DFT results

Formula, Symmetry, Functional, Result
Y3Mg7Ir4, C2/m, r2SCAN, electronic density of states N(EF) with SO coupling 0.43 per eV per atom; cohesive energy including spin-orbit coupling 4.02 eV/atom
trigonal Br₉Fr₃Sn₂, No. 164, r2SCAN+rVV10, C_abs/V of a small sphere in water (400–700 nm) 3.6 μm²/μm³; C_abs/V of a small sphere in water (700–1350 nm) 9.8 μm²/μm³
monoclinic Rh₂Cm₅O₁₂, No. 12, r2SCAN, "free-carrier plasma frequency 0.92 eV; √⟨v_F²⟩ 1.10 ×10⁵ m/s; ρ0λ product 69.3 ×10⁻¹⁶ Ω m²; ωp,min 0.66 eV; maximum Drude plasma frequency 1.21 eV; ρ0λ along the best axis 42.3 ×10⁻¹⁶ Ω m²"
monoclinic O₈Ta₂U, No. 12, r2SCAN, electron mass parallel to the b-axis 20 m0
cubic Er₂Mn₂O₇, No. 227, r2SCAN+U, single-crystal elastic constant C11 379 GPa; single-crystal elastic constant C12 132 GPa; single-crystal elastic constant C44 128 GPa
Zr2PdAl3, R-3m, r2SCAN, shortest Pd–Al bond length 2.60 angstrom; shortest Zr–Al bond length 3.07 angstrom
tetragonal NiY₂Zn₇, No. 115, r2SCAN, shear modulus μ 18.5 GPa; elastic modulus 52.1 GPa; negative ratio of transverse to axial strain 0.40; D_calc 6.70 g/cm³; bulk modulus B 89.1 GPa; Ranganathan–Ostoja-Starzewski anisotropy index 5.4
orthorhombic Ba₂Cu₂O₅, No. 55, r2SCAN, μ_0M_s 0.027 T; spin polarization of the density of states at the Fermi level -59 %